First-principles data

hexagonal close-packed titanium by AM05 -> (ρλ)_ab 12.43 10⁻¹⁶ Ω m², ρλ along the c-axis 9.774 10⁻¹⁶ Ω m²
γ-titanium aluminide (space group P4/mmm, No. 123) by LDA -> (ρλ)_ab 7.773 10⁻¹⁶ Ω m², ρλ along the c-axis 10.02 10⁻¹⁶ Ω m²
β-brass (CuZn) (space group Pm-3m), +2% biaxial strain in the (111) plane, other dimensions held by PBEsol -> (ρλ)_ab 7.162 10⁻¹⁶ Ω m², ρλ along the c-axis 7.113 10⁻¹⁶ Ω m², avg. in-plane stress (+ = tension) 5.863 GPa
fcc iridium (space group Fm-3m, No. 225), -1.5% biaxial strain in the (001) plane by r²SCAN -> (ρλ)_ab 3.749 10⁻¹⁶ Ω m², ρλ along the c-axis 3.478 10⁻¹⁶ Ω m², E_strain 13.90 meV/atom, avg. in-plane stress (+ = tension) -10.84 GPa
PtRu2 (space group P-3m1, No. 164) by r²SCAN -> (ρλ)_ab 3.887 10⁻¹⁶ Ω m², ρλ along the c-axis 8.254 10⁻¹⁶ Ω m²
alpha-calcium, -4.5% biaxial strain in the (001) plane by r²SCAN -> (ρλ)_ab 12.86 10⁻¹⁶ Ω m², ρλ along the c-axis 13.18 10⁻¹⁶ Ω m², E_strain 12.82 meV/atom, avg. in-plane stress (+ = tension) -1.184 GPa
RuIrAgMo (space group P3m1, No. 156), on the lattice of RuIrAgCu by PBEsol -> (ρλ)_ab 5.942 10⁻¹⁶ Ω m², ρλ along the c-axis 13.33 10⁻¹⁶ Ω m²
Ir2RhPt (space group P4mm, No. 99) by PBE -> (ρλ)_ab 4.357 10⁻¹⁶ Ω m², ρλ along the c-axis 6.791 10⁻¹⁶ Ω m²